{"compound": "Ca₃Cr₂O₇", "space_group": "I4/mmm, tetragonal", "method": "r2SCAN+U", "field gradient Vzz (Cr) [×10²¹ V/m²]": -7.76, "field gradient's asymmetry (Cr)": 0.29, "quadrupole coupling size (Cr) [MHz]": 28.1, "highest NQR line (Cr) [MHz]": 14.3}